Calculated properties

A neutral missing Se atom (6-fold site) in a sheet of In3Se4 (28-atom supercell) was studied in BLYP, where its density of states N(E) averaged over approximately EF ± 0.4 eV equals 0.181 states/eV per atom.
Within hybrid DFT (HSE06), substitutional Lu on the Sc site in Mg2Sc3Pd3 (P63/mcm) (on 1 of 12 sublattice sites) is found to have a density of states N(E) averaged over approximately EF ± 0.4 eV of 0.602 states/eV per atom.
Within DFT (PBEsol), Ta4GaGeC2 (P-6m2) is found to have a density of states N(E) averaged over approximately EF ± 0.4 eV of 0.387 states/eV per atom.
Within r2SCAN+D3(BJ), P substituting for S (next to 2 Ta and 1 Zr) in TaZrS4 (P2/m) (1 in 16) (remark: doubtful: the average over energy may be far from the value at the Fermi level itself, and can even change the other way) is found to have a density of states N(E) averaged over approximately EF ± 0.4 eV of 0.343 states/eV per atom.
Within DFT (LDA), a neutral Cu-on-Pt antisite defect in PtCu2Al (C2/m) (36-atom supercell) is found to have a density of states N(E) averaged over approximately EF ± 0.4 eV of 0.310 states/eV per atom.
Within HSEsol, a neutral Ga-on-Zn antisite (site 2 of 2) in MgIr4Zn2Ga (P4/mmm) (32-atom cell) is found to have a density of states N(E) averaged over approximately EF ± 0.4 eV of 0.259 states/eV per atom.
Cu2ZnAlSe4 (I-42m) was studied in HISS, where its density of states N(E) averaged over approximately EF ± 0.4 eV equals 0.393 states/eV per atom.
TiTa2V3C3 (P3m1) was studied in rMS-RPBEl, where its density of states N(E) averaged over approximately EF ± 0.4 eV equals 0.589 states/eV per atom.
Ru substituting for Ta in Ta2PdS6 (C2/m) (1 in 6) was studied in DFT (LDA), where its density of states N(E) averaged over approximately EF ± 0.4 eV equals 0.192 states/eV per atom.
Within hybrid DFT (HSE06), ZrNbSe3Te (Pm) is found to have a density of states N(E) averaged over approximately EF ± 0.4 eV of 0.411 states/eV per atom.
Zr3O (R-3c) was studied in LDA (VWN), where its density of states N(E) averaged over approximately EF ± 0.4 eV equals 0.638 states/eV per atom.
A neutral Al-on-Ni antisite defect (13-fold site) in RuPtNi2Al2 (P4mm) (24-atom supercell) was studied in DFT (r2SCAN), where its density of states N(E) averaged over approximately EF ± 0.4 eV equals 0.736 states/eV per atom.
Hf3Co2Cu2Au (Ama2) was studied in DFT (r2SCAN), where its density of states N(E) averaged over approximately EF ± 0.4 eV equals 0.655 states/eV per atom and its E_mix (ref. Hf3Co2Au3 and Hf3Co2Cu3, both P-62m) equals -12.51 meV/atom.
Within HSE03, a neutral Co-on-Ni antisite defect (next to 2 Co, 6 Fe and 4 Ni) in Fe2CoNi3 (Cmmm) (36-atom supercell) is found to have a density of states N(E) averaged over approximately EF ± 0.4 eV of 0.324 states/eV per atom, a spin polarization P close to the Fermi level of -25.72 %, a total spin magnetic moment of the cell of 62 Bohr magnetons and a maximum atom-resolved spin moment of 3.316 Bohr magnetons.
Within BEEF-vdW, substitutional Au on the Pt site in Zr4PtGa3 (Pmm2) (on 1 of 4 sublattice sites) is found to have a density of states N(E) averaged over approximately EF ± 0.4 eV of 0.785 states/eV per atom.
Substitutional Hf on the Bi site in Y2BiO2 (I4/mmm) (on 1 of 5 sublattice sites) was studied in DFT (r2SCAN), where its density of states N(E) averaged over approximately EF ± 0.4 eV equals 0.143 states/eV per atom.
Within rev-vdW-DF2, ordered PtTe0.125Se0.875 (R3m) is found to have a density of states N(E) averaged over approximately EF ± 0.4 eV of 0.517 states/eV per atom and an E_mix (ref. PtTe and PtSe, both R-3m) of -0.168 meV/atom.
Hf substituting for V (site 1 of 2) in Ta3NbV2C6 (P4mm) (1 in 8) was studied in DFT (PBEsol), where its density of states N(E) averaged over approximately EF ± 0.4 eV equals 0.396 states/eV per atom.
Within TPSS, ordered Hf0.5Ti0.5N (P-3m1) is found to have a density of states N(E) averaged over approximately EF ± 0.4 eV of 0.358 states/eV per atom.
Within DFT (LDA), Mo2Rh5Co (Amm2) is found to have a density of states N(E) averaged over approximately EF ± 0.4 eV of 0.845 states/eV per atom and a maximum atom-resolved spin moment of 0.001 Bohr magnetons.
A neutral missing Au atom in Y2AuZn (P4/mmm) (32-atom supercell) was studied in hybrid DFT (HSE06), where its density of states N(E) averaged over approximately EF ± 0.4 eV equals 0.537 states/eV per atom.
Within hybrid DFT (HSE06), substitutional Fe on the Mn site in YMn4Al8 (I4/mmm) (doped with 12.5% iron) is found to have a density of states N(E) averaged over approximately EF ± 0.4 eV of 0.338 states/eV per atom, a spin polarization P close to the Fermi level of -36.77 %, a total spin magnetic moment of the cell of 26.58 Bohr magnetons and a maximum atom-resolved spin moment of 3.869 Bohr magnetons.
Within vdW-DF-cx, As substituting for N in Ti2ZnN (P63/mmc) (1 in 8) is found to have a density of states N(E) averaged over approximately EF ± 0.4 eV of 0.584 states/eV per atom.
A neutral Mn-on-Co antisite defect in MnCo2Al3 (P4/mmm) (24-atom supercell) was studied in DFT (LDA), where its density of states N(E) averaged over approximately EF ± 0.4 eV equals 0.644 states/eV per atom, its spin polarization P close to the Fermi level equals -30.77 %, its total spin magnetic moment of the cell equals 8.099 Bohr magnetons and its maximum atom-resolved spin moment equals 1.912 Bohr magnetons.
A neutral missing Co atom (8-fold site) in Ti2Co4Al3 (P-3m1) (36-atom supercell) was studied in r2SCAN+rVV10, where its density of states N(E) averaged over approximately EF ± 0.4 eV equals 0.412 states/eV per atom, its spin polarization P close to the Fermi level equals 33.12 %, its total spin magnetic moment of the cell equals 14.48 Bohr magnetons and its maximum atom-resolved spin moment equals 1.390 Bohr magnetons.
Within DFT (PBEsol), Mg2Ag5Cu (Pbam) is found to have a density of states N(E) averaged over approximately EF ± 0.4 eV of 0.290 states/eV per atom.
A neutral Se-on-Mo antisite defect (site 1 of 3) in NbMo3S2Se6 (Cm) (24-atom supercell) was studied in DFT (LDA), where its density of states N(E) averaged over approximately EF ± 0.4 eV equals 0.443 states/eV per atom.
Within r2SCAN+SOC, TiMoAl6 (P4/mmm) is found to have a density of states N(E) averaged over approximately EF ± 0.4 eV of 0.289 states/eV per atom.
A neutral Pt-on-Y antisite defect in SrYPt2P2 (P-3m1) (24-atom supercell) was studied in hybrid DFT (HSE06), where its density of states N(E) averaged over approximately EF ± 0.4 eV equals 0.262 states/eV per atom.
Substitutional Zn on the Pd site (site 2 of 3) in Hf4RhPd3 (Pm) (on 1 of 12 sublattice sites) was studied in r2SCAN+rVV10, where its density of states N(E) averaged over approximately EF ± 0.4 eV equals 0.718 states/eV per atom.
Ni6Au2Cu2In5 (P3m1) was studied in DFT (PBEsol), where its density of states N(E) averaged over approximately EF ± 0.4 eV equals 0.589 states/eV per atom.
A neutral N vacancy in Ca3TlN (Pm-3m) (40-atom cell) was studied in DFT (r2SCAN), where its density of states N(E) averaged over approximately EF ± 0.4 eV equals 0.649 states/eV per atom.